{"compound": "am-InGaZnO4", "system": "In atom (bonded to 4 O; 3.58 Å from the defect) at an O vacancy holding one H (charge +1; as H on metal; the missing O was bonded to 1 In, 1 Ga and 2 Zn; nearest metals Zn at 2.1 Å, Ga at 2.1 Å, In at 2.1 Å, Zn at 2.3 Å and Zn at 3.3 Å)", "method": "HSE06 on r²SCAN geometries", "remark": "such values missed their lab check, which had only other elements; a learned potential made the glass", "indium-115 quadrupolar coupling C_Q [MHz]": -300}